{"formula": "amorphous InGaZnO4 (cooled at 3 K/ps)", "case": "H atom (of a hydroxyl; nearest O at 0.979 and 2.00 Å; its O has Ga at 1.94 Å (which has 4 O), Zn at 2.08 Å (4 O), In at 2.46 Å (5 O)) at interstitial H (charge -1; as a hydroxyl; nearest metals Ga at 2.4 Å, In at 2.4 Å, Zn at 2.4 Å, In at 2.7 Å and Ga at 3.4 Å)", "xc": "HSE06 on r2SCAN geometries", "remark": "such values missed their lab check, which had only other elements; a learned potential made the glass; metals trap two of the electrons, and in HSE06 such forms are almost never as stable as charge +1; includes a lasting rearrangement of the glass", "quadrupolar coupling C_Q(²H) [MHz]": 0.257, "electric-field-gradient (EFG) asymmetry η": 0.01}